{"compound": "HfGeO4", "space_group": "Cmmm, No. 65", "method": "GW (G0W0@r2SCAN)", "theoretical band-gap energy [eV]": 3.72}
{"compound": "V3Cr2W7", "space_group": "Immm, No. 71", "system": "+3.6% (100) biaxial strain", "method": "DFT-HSE06", "theoretical band-gap energy [eV]": 0.00}
{"compound": "alpha-quartz SiO2", "space_group": "P3221", "method": "SOGGA11-X", "theoretical band-gap energy [eV]": 9.64, "experiment": "band gap 9.0 eV (quartz, approximate)"}
{"compound": "Cr3Ge", "space_group": "Pm-3n", "system": "-4.5% biaxial strain in the (111) plane, other dimensions held", "method": "DFT-HSE06", "theoretical band-gap energy [eV]": 0.00, "experiment": "unstrained Cr3Ge (A15, Pm-3n): band gap 0 eV (a metal, no gap)"}
{"compound": "PbCdSn2Sb4", "space_group": "I-4, No. 82", "method": "SCAN+rVV10", "theoretical band-gap energy [eV]": 0.00}
{"compound": "Ag4Si", "space_group": "Cmmm, No. 65", "method": "r2SCAN+SOC", "theoretical band-gap energy [eV]": 0.00}
{"compound": "RaSrBr4", "space_group": "R-3m, No. 166", "system": "+3% (0001) biaxial strain", "method": "DFT-HSE06", "theoretical band-gap energy [eV]": 5.15}
{"compound": "HfTiGe2Si2", "space_group": "C2, No. 5", "method": "AM05", "theoretical band-gap energy [eV]": 0.00}
{"compound": "Pt3Cu2", "space_group": "R-3m, No. 166", "system": "pressure: 4 GPa", "method": "DFT-PBEsol", "theoretical band-gap energy [eV]": 0.00}
{"compound": "Nb4AlSnC2", "space_group": "P-6m2, No. 187", "method": "DFT-PBEsol", "theoretical band-gap energy [eV]": 0.00}
{"compound": "Ti3Fe2Zn", "space_group": "P4/mmm, No. 123", "method": "HSEsol", "theoretical band-gap energy [eV]": 0.00}
{"compound": "LaYInGe", "space_group": "Amm2, No. 38", "method": "HSEsol+SOC", "theoretical band-gap energy [eV]": 0.00}
{"compound": "Ta3Nb3Ir2", "space_group": "R32, No. 155", "method": "DFT-HSE06", "theoretical band-gap energy [eV]": 0.00}
{"compound": "Pd4AuCu", "space_group": "P4/mmm, No. 123", "method": "HSE12s", "theoretical band-gap energy [eV]": 0.00}
{"compound": "CaCu3B", "space_group": "P4mm, No. 99", "method": "DFT-HSE06", "theoretical band-gap energy [eV]": 0.00}
{"compound": "InGa3Te2S2", "space_group": "P3m1, No. 156", "system": "pressure: 1.5 GPa", "method": "vdW-DF3-opt1", "theoretical band-gap energy [eV]": 0.00}